First-principles data

Within r2SCAN+rVV10, hexagonal CrPF (P6̄m2, #187) (lattice parameters set to WPF values) is found to have a theoretical energy gap of 0.00 eV. Within PBEsol, tetragonal Mg₂SnCdSe₄ (P4/mmm, #123) is found to have a theoretical energy gap of 0.00 eV.